DFT results

Cu$_{2}$HgGeSe$_{2}$Te$_{2}$ (C2) / DFT-PBEsol / average volume per atom: 25 Å^3/atom
CZGS (Pmn2₁, no. 31), at 12 GPa / DFT (r2SCAN) / average volume per atom: 17 Å^3/atom
CSe$_{2}$ (carbon diselenide) (P4$_{2}$/mnm), at a pressure of 1 GPa / rVV10 / average volume per atom: 27 Å^3/atom
Hf$_{2}$TiS$_{6}$ (R$\bar{3}$), at a pressure of 2 GPa / r2SCAN+D3(BJ) / average volume per atom: 20 Å^3/atom
Ti$_{4}$Ni$_{5}$Ga (P4/mmm) / MS1 / average volume per atom: 13 Å^3/atom
LiCu2TaSeS3 (Imm2) / MACE-MPA-0 (machine-learned potential) / average volume per atom: 24 Å^3/atom
NaAgTa$_{2}$N$_{4}$ (P1), at a pressure of 4 GPa / DFT-PBEsol / average volume per atom: 14 Å^3/atom
NbCoAl (P-62m) / DFT (r2SCAN) / average volume per atom: 14 Å^3/atom
Nb$_{6}$Cr$_{5}$Ni (Immm), -2.4% uniaxial strain parallel to [001] / DFT-PBEsol / average volume per atom: 14 Å^3/atom
Al$_{5}$Pt$_{4}$Mn (P4/mmm) / MACE-MPA-0 (machine-learned potential) / average volume per atom: 14 Å^3/atom
Hf$_{2}$ZrNbS$_{8}$ (P3m1), -1.6% uniaxial strain parallel to [1$\bar{1}$00] / rev-vdW-DF2 / average volume per atom: 21 Å^3/atom
TlTe$_{2}$ (C2/m) / PET-OMAD-S (machine-learned potential) / average volume per atom: 33 Å^3/atom
Sr3LaRuZnO8 (Amm2) / MACE-MPA-0+D3(BJ) (machine-learned potential) / average volume per atom: 14 Å^3/atom
WTi2S2Se4 (P3m1), -2% biaxial strain in the (0001) plane / PET-OMat-S+D3(BJ) (machine-learned potential) / average volume per atom: 20 Å^3/atom
ThCr2Si2-type Co₂P₂Sm, +1.6% uniaxial strain along [001] / DFT-PBEsol / average volume per atom: 14 Å^3/atom
In$_{2}$Ga$_{2}$PSb$_{3}$ (R$\bar{3}$m) / hybrid DFT (HSE06) / average volume per atom: 24 Å^3/atom